crystal	symmetry	theory	result
CaLaPt2Zn2	P-3m1	hybrid DFT (HSE06)	shear modulus (VRH average) 12.86 GPa; Young's modulus (Voigt–Reuss–Hill average) 36.35 GPa; C11 119.5 GPa; C12 109.2 GPa; C13 47.85 GPa; C33 63.05 GPa
HfZrB2	No. 123	DFT (PBEsol)	theoretical density 8.605 g cm⁻³; average nearest-neighbor distance ⟨dNN⟩ 2.412 angstrom; unit cell dimension a 3.414 angstrom; c-axis lattice parameter 4.824 angstrom; average B-site bond length (6 nearest neighbors) 2.413 angstrom